We ran DFT (r2SCAN) on low kalsilite (KAlSiO₄) and found that its calculated Eg^dir is 5.30 eV. When iron pyrite (FeS₂) is calculated with hybrid DFT (HSE06), the calculated Eg^dir is 2.23 eV.